{"compound": "substitutional Si on an Al site near the amorphous Al2O3/amorphous SiO2 interface", "system": "within a-Al2O3, 4.9 Å beyond interface 2, first shell of 5 O", "method": "TASK", "remark": "one site in one model; a metastable level in HSE06; includes a wider rearrangement of the stack; not converged with the cell's size; the same calculation in HSE06 missed its lab check", "(0/-1) charge transition level above the a-Al2O3 VBM [eV]": 4.19}